| compound | space group | system | method | remark | result |
|---|---|---|---|---|---|
| TiSi2 (titanium disilicide) | Cmcm | He hopping between interstitial positions, slowest direction, parallel to [010] | PBEsol + harmonic transition-state theory on rescaled r2SCAN geometries and vibrations | not checked against measurements; the barrier within one plane is at rougher settings; most of the impurity would be trapped at vacancies, so a measured diffusivity would be lower; reaching this path from the most stable site may cost more | log₁₀[D(100 °C)/(m² s⁻¹)] -26.4; log₁₀[D(400 °C)/(m² s⁻¹)] -16.7; log₁₀[D(800 °C)/(m² s⁻¹)] -12.1; Arrhenius activation energy Ea of diffusion at 400 °C 1.63 eV; log10 D0 (D0 in m²/s, T = 400 °C) -4.5 |
| RhSi (rhodium monosilicide) | Pnma | Cl hopping between interstitial positions, in its stable configuration Cl displaces Si and occupies its site, along [010], where diffusion is fastest | r2SCAN + harmonic transition-state theory | not checked against measurements; the small cell strains the saddle, raising its energy; the barrier for three-dimensional diffusion is at rougher settings; one hop wasn't confirmed by a DFT saddle, so a barrier may be higher; most of the impurity would be trapped at vacancies, so a measured diffusivity would be lower | log₁₀[D(100 °C)/(m² s⁻¹)] -22.8; log₁₀[D(400 °C)/(m² s⁻¹)] -15.6; log₁₀[D(800 °C)/(m² s⁻¹)] -12.2; Arrhenius activation energy Ea of diffusion at 400 °C 1.20 eV; log10 D0 (D0 in m²/s, T = 400 °C) -6.6 |
| WC (tungsten monocarbide) | P-6m2 | N hopping between interstitial positions, N displacing C from its lattice site at rest, fast-direction diffusivity, near-isotropic | RPBE + harmonic transition-state theory on rescaled r2SCAN geometries and vibrations | not checked against measurements; a lower path may have been missed; most of the impurity would be trapped at vacancies, so a measured diffusivity would be lower | log₁₀[D(100 °C)/(m² s⁻¹)] -38.0; log₁₀[D(400 °C)/(m² s⁻¹)] -23.5; log₁₀[D(800 °C)/(m² s⁻¹)] -16.7; Arrhenius activation energy Ea of diffusion at 400 °C 2.42 eV; log10 D0 (D0 in m²/s, T = 400 °C) -5.4 |
| Ti2CN | I41/amd | B hopping between interstitial positions, slowest direction, parallel to [001] | r2SCAN + harmonic transition-state theory | not checked against measurements; most of the impurity would be trapped at vacancies, so a measured diffusivity would be lower | log₁₀[D(100 °C)/(m² s⁻¹)] -22.7; log₁₀[D(400 °C)/(m² s⁻¹)] -15.5; log₁₀[D(800 °C)/(m² s⁻¹)] -12.1; Arrhenius activation energy Ea of diffusion at 400 °C 1.20 eV; log10 D0 (D0 in m²/s, T = 400 °C) -6.5 |
| TaSi2 | P6222 | Cl migration by the interstitial mechanism, in the fastest direction, within the (001) plane | r2SCAN+rVV10 + harmonic transition-state theory on rescaled r2SCAN geometries and vibrations | not checked against measurements; one saddle of the network is mostly a move of host atoms, with an assumed prefactor; most of the impurity would be trapped at vacancies, so a measured diffusivity would be lower | log₁₀[D(100 °C)/(m² s⁻¹)] -17.7; log₁₀[D(400 °C)/(m² s⁻¹)] -12.8; log₁₀[D(800 °C)/(m² s⁻¹)] -10.6; Arrhenius activation energy Ea of diffusion at 400 °C 0.80 eV; log10 D0 (D0 in m²/s, T = 400 °C) -6.8 |
| Ni2Al3 | P-3m1 | He hopping between interstitial positions, slowest direction, parallel to [001] | r2SCAN+rVV10 + harmonic transition-state theory on rescaled r2SCAN geometries and vibrations | not checked against measurements | log₁₀[D(100 °C)/(m² s⁻¹)] -58.6; log₁₀[D(400 °C)/(m² s⁻¹)] -34.6; log₁₀[D(800 °C)/(m² s⁻¹)] -23.4; Arrhenius activation energy Ea of diffusion at 400 °C 3.99 eV; log10 D0 (D0 in m²/s, T = 400 °C) -4.7 |
| single O atom inserted into amorphous W2C | - | mean across supercells, quantum tunneling not included | RPBE + harmonic transition-state theory on rescaled r2SCAN geometries and vibrations | not checked against measurements; an unconverged hop may be higher; a most stable site has a host atom moved to another place, and a lower one may have been missed; for H in metallic glasses such barriers are mostly above the measured ones; a learned potential made the glass; may be off by several orders of magnitude | diffusion coefficient at 25 °C as log₁₀(D/(m²/s)) -51.1; diffusion coefficient at 100 °C as log₁₀(D/(m²/s)) -42.2; diffusion coefficient at 400 °C as log₁₀(D/(m²/s)) -26.3 |
| RuO2 (ruthenium oxide) | P42/mnm | He hopping between interstitial positions, along the [001] axis of maximum diffusivity | r2SCAN + harmonic transition-state theory | not checked against measurements; run without spin, though r2SCAN would give the crystal moments; rough, as the barrier is comparable to kT | log₁₀[D(100 °C)/(m² s⁻¹)] -8.0; log₁₀[D(400 °C)/(m² s⁻¹)] -7.5; log₁₀[D(800 °C)/(m² s⁻¹)] -7.2; Arrhenius activation energy Ea of diffusion at 400 °C 0.08 eV; log10 D0 (D0 in m²/s, T = 400 °C) -6.8 |
| NbN | P-6m2 | Cl migration by the interstitial mechanism, at rest Cl takes a site of N and pushes that atom out, in the slowest direction, within the (001) plane | RPBE + harmonic transition-state theory on rescaled r2SCAN geometries and vibrations | not checked against measurements; the small cell strains the interstitial, raising its energy; the small cell strains the saddle, raising its energy; a lower path may have been missed; most of the impurity would be trapped at vacancies, so a measured diffusivity would be lower; reaching this path from the most stable site may cost more | log₁₀[D(100 °C)/(m² s⁻¹)] -59.3; log₁₀[D(400 °C)/(m² s⁻¹)] -35.8; log₁₀[D(800 °C)/(m² s⁻¹)] -25.0; Arrhenius activation energy Ea of diffusion at 400 °C 3.90 eV; log10 D0 (D0 in m²/s, T = 400 °C) -6.6 |
| MoP (molybdenum monophosphide) | P-6m2 | N hopping between interstitial positions, fast-diffusion direction, parallel to the (001) plane | r2SCAN+rVV10 + harmonic transition-state theory on rescaled r2SCAN geometries and vibrations | not checked against measurements; most of the impurity would be trapped at vacancies, so a measured diffusivity would be lower | log₁₀[D(100 °C)/(m² s⁻¹)] -36.2; log₁₀[D(400 °C)/(m² s⁻¹)] -22.8; log₁₀[D(800 °C)/(m² s⁻¹)] -16.5; Arrhenius activation energy Ea of diffusion at 400 °C 2.24 eV; log10 D0 (D0 in m²/s, T = 400 °C) -6.0 |
| Ti (titanium) | P63/mmc | He hopping between interstitial positions, along the slowest direction, in the (001) plane | r2SCAN + harmonic transition-state theory | not checked against measurements | log₁₀[D(100 °C)/(m² s⁻¹)] -10.0; log₁₀[D(400 °C)/(m² s⁻¹)] -8.1; log₁₀[D(800 °C)/(m² s⁻¹)] -7.3; Arrhenius activation energy Ea of diffusion at 400 °C 0.31 eV; log10 D0 (D0 in m²/s, T = 400 °C) -5.8 |